DFT results

Within B3LYP-D4/C-PCM with 12 explicit outer waters, the aqueous [Ir(NH₃)₅(H₂O)]³⁺ ion (geometry: octahedral, multiplicity: 1) is found to have a mean bond length from Ir to ammonia of 2.097 Å, a mean bond length from Ir to water of 2.111 Å, a number of hydrogen bonds donated to the outer waters of 10 and a number of hydrogen bonds accepted from the outer waters of 0.00.

[Ir(NH₃)₆]4+ (solvent: water) (octahedral structure, 2S + 1 = 2) was studied in B3LYP-D4/C-PCM with 12 explicit outer waters, where its mean bond length from Ir to ammonia equals 2.087 Å, its number of hydrogen bonds donated to the outer waters equals 16 and its number of hydrogen bonds accepted from the outer waters equals 0.00.

the aqueous [Ir(NH₃)₃(H₂O)₃]³⁺ ion (geometry: octahedral, multiplicity: 1) was studied in B3LYP-D4/C-PCM with 12 explicit outer waters, where its mean bond length from Ir to ammonia equals 2.065 Å, its mean bond length from Ir to water equals 2.110 Å, its number of hydrogen bonds donated to the outer waters equals 12 and its number of hydrogen bonds accepted from the outer waters equals 1.